DFT results

According to r2SCAN, Li3PaPu2S6 (C2/m, #12) has a worst-axis ρ_0λ of 241 ×10⁻¹⁶ Ω m² and a spin polarisation of the current of 100 %.
According to r2SCAN, Ni14PdPt (Amm2) has a worst-axis ρ_0λ of 10.9 ×10⁻¹⁶ Ω m² and a spin polarisation of the current of 41 %.
According to r2SCAN, Ca2Au2InGa3 (Cm, #8) has a worst-axis ρ_0λ of 26.6 ×10⁻¹⁶ Ω m².
At the r2SCAN level, Ba3Ag3Sn (C2/m, #12) shows a worst-axis ρ_0λ of 130 ×10⁻¹⁶ Ω m².
At the r2SCAN level, Ir2Al8Si (C2/m, #12) shows a worst-axis ρ_0λ of 22.7 ×10⁻¹⁶ Ω m².
At the r2SCAN level, Ba3SrGa3 (P63/mmc) shows a worst-axis ρ_0λ of 40.1 ×10⁻¹⁶ Ω m².
According to r2SCAN, CrFeIr (P-6m2) has a worst-axis ρ_0λ of 26.6 ×10⁻¹⁶ Ω m².
According to r2SCAN, Sc3BiPO (P2_1/m, #11) has a worst-axis ρ_0λ of 62.1 ×10⁻¹⁶ Ω m².